Simulation summary

| Formula | Case | Theory | Remark | Arrhenius activation energy for reaction from the adsorbed state (250 °C) [eV] | log10 of the rate constant from the adsorbed state in s⁻¹ at 250 °C | lg(k<sub>rev</sub>/s⁻¹), T = 250 °C | E<sub>a</sub> for desorption of the gaseous product (Arrhenius, 250 °C) [eV] | log10 k in s⁻¹ for the product desorption step at 250 °C | log10 of the reaction probability at 250 °C |
|---|---|---|---|---|---|---|---|---|---|
| amorphous SiO<sub>2</sub> with 4.1 OH/nm² | reaction C6H4N3* + H2 → benzotriazole + H* at a full inhibitor layer of benzotriazole (bound by benzotriazole + OH* → C6H4N3* + H2O; 2.1 per nm²), 1.45 nm² supercell, gas pressure 10 Pa | transition-state theory on HSE06-D3(BJ)//r2SCAN+rVV10 | r2SCAN+rVV10 missed its lab check on layers' densities and losses; one patch of a glass that a learned potential made; the slab has a lower form | 1.55 | -5.4 | -0.4 | 0.77 | 9.9 | -17.6 |